Calculated properties

According to DFT-r2SCAN, a Zn atom (bonded to 4 O; 2.63 Å from the defect) at interstitial H (charge -1; as a hydroxyl; nearest metals Ga at 2.4 Å, Zn at 2.6 Å, In at 2.6 Å, Ga at 3.0 Å and Ga at 3.1 Å) in low-density amorphous InGaZnO₄ (4.75 g/cm³) (remark: such values missed their lab check; a learned potential made the glass; metals trap two of the electrons, and in HSE06 such forms are almost never as stable as charge +1; includes a lasting rearrangement of the glass) has a QCC C_Q for Zn-67 of 51.9 MHz and a quadrupolar asymmetry parameter ηQ of 0.42.